Calculated properties

We ran DFT (LDA) on the (001) surface plane of Mn2IrPt (C2/m, monoclinic) (4.3 Å film) (remark: not the ground state) and found that its N(E) within ~0.2 eV of EF is 1.517 states/eV per atom, its electron spin polarization in an energy window around EF is 21.29 % and its maximum spin magnetic moment on a single atom is 3.150 Bohr magnetons. We ran DFT-PBEsol on the (001) surface plane of Ti2Ag (I4/mmm, tetragonal) (12.1 Å film) and found that its N(E) within ~0.2 eV of EF is 1.709 states/eV per atom. When the (110) surface plane of FeCu3 (P4/mmm, tetragonal) (3.6 Å film) is calculated with DFT-PBE, the N(E) within ~0.2 eV of EF is 0.535 states/eV per atom, the electron spin polarization in an energy window around EF is -42.52 % and the maximum spin magnetic moment on a single atom is 2.798 Bohr magnetons. When rock-salt gadolinium monosulfide is calculated with DFT-r2SCAN (remark: not the ground state), the N(E) within ~0.2 eV of EF is 0.509 states/eV per atom, the ⟨vF⟩ is 7.643 10⁵ m/s, the electron spin polarization in an energy window around EF is -19.40 % and the maximum spin magnetic moment on a single atom is 6.954 Bohr magnetons.